Compound & Space group & Case & Method & Result \\
\hline
NaAgHgGeSSe3 & P1 & under biaxial strain of +2% in the (010) plane & r2SCAN & ΔE vs. the undeformed cell 1.935 meV atom⁻¹; mean in-plane stress (negative in compression) 0.617 GPa \\
CsYSnCl6 & P312 & under biaxial strain of -0.75% in the (0001) plane & r2SCAN+SOC & ΔE vs. the undeformed cell 0.329 meV atom⁻¹; mean in-plane stress (negative in compression) -0.187 GPa \\
tetragonal yttrium niobate & - & ε_[001] = -1.5%, uniaxial & r2SCAN & ΔE vs. the undeformed cell 1.746 meV atom⁻¹; uniaxial stress (tension positive) -3.043 GPa \\
ordered In0.25Al0.75P0.75As0.25 & Pmm2 & under biaxial strain of +0.75% in the (001) plane & TM & ΔE vs. the undeformed cell 0.816 meV atom⁻¹; mean in-plane stress (negative in compression) 0.818 GPa \\
ScIn2N3 & P3m1 & -2% biaxial strain in the (0001) plane & PBEsol & ΔE vs. the undeformed cell 10.67 meV atom⁻¹; mean in-plane stress (negative in compression) -5.736 GPa \\
alpha-quartz silica & P3_221 & under biaxial strain of -2% in the (0001) plane & r2SCAN & ΔE vs. the undeformed cell 3.111 meV atom⁻¹; mean in-plane stress (negative in compression) -2.037 GPa \\
BaPbBO3Br & P3 & under biaxial strain of +1.2% in the (0001) plane & MACE-MPA-0 (machine-learned potential) & ΔE vs. the undeformed cell 1.704 meV atom⁻¹; mean in-plane stress (negative in compression) 0.899 GPa \\
Al3NPAs & P3m1 & +2% uniaxial strain along [1-100] & PET-OMAD-S (machine-learned potential) & ΔE vs. the undeformed cell 1.500 meV atom⁻¹; uniaxial stress (tension positive) 1.328 GPa \\
FeSi-type ruthenium monosilicide & P2_13 & ε_[110] = +0.5%, uniaxial & PET-MAD-S 1.6 (machine-learned potential) & ΔE vs. the undeformed cell 0.111 meV atom⁻¹; uniaxial stress (tension positive) 0.818 GPa \\
BaMgAl & I4/mmm & +2% uniaxial strain along [110] & PET-OMAD-S (machine-learned potential) & ΔE vs. the undeformed cell 1.468 meV atom⁻¹; uniaxial stress (tension positive) 0.752 GPa \\
layered lithium niobite & - & ε_[11-20] = +1%, uniaxial & r2SCAN & ΔE vs. the undeformed cell 1.121 meV atom⁻¹; uniaxial stress (tension positive) 4.115 GPa \\
ordered Ba0.5Ca0.5AgSn & Imm2 & under biaxial strain of -0.75% in the (100) plane & MACE-MPA-0 (machine-learned potential) & ΔE vs. the undeformed cell 0.557 meV atom⁻¹; mean in-plane stress (negative in compression) -0.419 GPa \\
baddeleyite-type NbNO & P21/c & +0.5% biaxial strain in the (010) plane & r2SCAN+D3(BJ) & ΔE vs. the undeformed cell 0.775 meV atom⁻¹; mean in-plane stress (negative in compression) 2.326 GPa \\
α-PbO2-type titanium dioxide & - & under biaxial strain of -0.5% in the (001) plane & r2SCAN & ΔE vs. the undeformed cell 0.591 meV atom⁻¹; mean in-plane stress (negative in compression) -1.877 GPa \\
ZnO (zinc oxide) & - & ε_[11-20] = -1%, uniaxial & Tersoff (force field) & ΔE vs. the undeformed cell 0.606 meV atom⁻¹; uniaxial stress (tension positive) -1.741 GPa \\
Na2CuAg3Cl6 & C2 & under biaxial strain of -1.2% in the (100) plane & PBEsol & ΔE vs. the undeformed cell 0.556 meV atom⁻¹; mean in-plane stress (negative in compression) -0.286 GPa \\